| crystal | space group | case | method | remark | minimum optical phonon frequency ω_min at the Γ point (imaginary modes negative) [cm⁻¹] |
|---|---|---|---|---|---|
| Ba4Pt2ZnCuSb4 | Imm2 | -3% uniaxial strain along [001], other dimensions held | PBEsol | - | 39.39 |
| tetragonal CaY₂Cu₂Au | I4mm, no. 107 | on the lattice of CaY2Pt2Au | r2SCAN | - | 34.72 |
| cubic NiSnP | F4̄3m, no. 216 | - | r2SCAN | - | 143.2 |
| monoclinic LaY₃Sb₂Se₂ | Pm, no. 6 | -1.5% biaxial strain in the (100) plane, other dimensions held | PET-OMAD-S (machine-learned potential) | - | 53.36 |
| orthorhombic ordered BeTe₀.₇₅Se₀.₂₅ | Amm2, no. 38 | +1% biaxial strain in the (010) plane | HISS | - | 32.43 |
| cubic Zr₃TaC | Pm3̄m, no. 221 | - | r2SCAN | - | 118.3 |
| hexagonal CuIn | P6₃/mmc, no. 194 | +3% uniaxial strain along [1-100] | LDA | - | 111.9 |
| cubic RuRhZnSn | F4̄3m, no. 216 | - | HSEsol | doubtful: differences from other cells or methods may come from unequal k-meshes, smearings or other settings | 193.4 |
| WVC2 | Pmm2 | - | HISS | - | 192.3 |
| orthorhombic Nb₂PdSi₂ | Immm, no. 71 | - | r2SCAN | - | 107.1 |
| BaAg2Si2 | I4/mmm | - | HSE06 | - | 72.53 |
| tetragonal Hg₂SiS₄ | I4̄2m, no. 121 | - | HSE06 | - | 28.35 |
| cubic BAs | - | -0.8% uniaxial strain along [110] | GFN1-xTB (tight binding) | - | 703.9 |
| trigonal InSnS₃ | P3̄1m, no. 162 | - | HSE06+D3(BJ) | - | 56.73 |
| In2CdF4 | I4/mmm | - | LDA | - | 62.44 |
| Ga4AlSb5 | Imm2 | +2.25% shear strain between [001] and [010] | PBEsol | - | 45.89 |